First-principles data

## tetragonal Al4Ca (I4/mmm, No. 139)
r2SCAN meta-GGA results
r2SCAN square-wire resistivity ρ (w = 8 nm, T = 300 K): 35.2 μΩ-cm

## orthorhombic WTa2CN2 (Amm2, No. 38)
r2SCAN meta-GGA results
r2SCAN square-wire resistivity ρ (w = 8 nm, T = 300 K): 32.8 μΩ-cm

## tetragonal ZnCu2MgGe2 (P4/nmm, No. 129)
r2SCAN meta-GGA results
r2SCAN square-wire resistivity ρ (w = 8 nm, T = 300 K): 19.0 μΩ-cm

## Mg2Ir3Al2 (I4/mmm)
r2SCAN meta-GGA results
r2SCAN square-wire resistivity ρ (w = 8 nm, T = 300 K): 16.6 μΩ-cm

## tetragonal Ir2CsP2 (I4/mmm, No. 139)
r2SCAN meta-GGA results
r2SCAN square-wire resistivity ρ (w = 8 nm, T = 300 K): 35.6 μΩ-cm

## tetragonal Zn2PdNi (P4/mmm, No. 123)
r2SCAN meta-GGA results
r2SCAN square-wire resistivity ρ (w = 8 nm, T = 300 K): 10.8 μΩ-cm

## tetragonal Pt5MgAs (P4/mmm, No. 123)
r2SCAN meta-GGA results
r2SCAN square-wire resistivity ρ (w = 8 nm, T = 300 K): 33.6 μΩ-cm

## rock-salt LaTe
r2SCAN meta-GGA results
r2SCAN square-wire resistivity ρ (w = 8 nm, T = 300 K): 42.6 μΩ-cm

## hexagonal TcZr6As2 (P-62m, No. 189)
r2SCAN meta-GGA results
r2SCAN square-wire resistivity ρ (w = 8 nm, T = 300 K): 78.1 μΩ-cm

## tetragonal PbZr3 (I4/mmm, No. 139)
r2SCAN meta-GGA results
r2SCAN square-wire resistivity ρ (w = 8 nm, T = 300 K): 66.9 μΩ-cm

## ScTiRuB2 (Pmc21)
r2SCAN meta-GGA results
r2SCAN square-wire resistivity ρ (w = 8 nm, T = 300 K): 15.0 μΩ-cm

## CaF (P4/nmm)
r2SCAN meta-GGA results
r2SCAN square-wire resistivity ρ (w = 8 nm, T = 300 K): 17.8 μΩ-cm

## tetragonal PdMg2 (I4/mmm, No. 139)
r2SCAN meta-GGA results
r2SCAN square-wire resistivity ρ (w = 8 nm, T = 300 K): 15.2 μΩ-cm

## tetragonal Ru2SrP2 (I4/mmm, No. 139)
r2SCAN meta-GGA results
r2SCAN square-wire resistivity ρ (w = 8 nm, T = 300 K): 42.9 μΩ-cm

## tetragonal Tl2AuPd3Se (P4/nmm, No. 129)
r2SCAN meta-GGA results
r2SCAN square-wire resistivity ρ (w = 8 nm, T = 300 K): 65.1 μΩ-cm

## monoclinic Sc5S6 (C2/m, No. 12)
r2SCAN meta-GGA results
r2SCAN square-wire resistivity ρ (w = 8 nm, T = 300 K): 42.8 μΩ-cm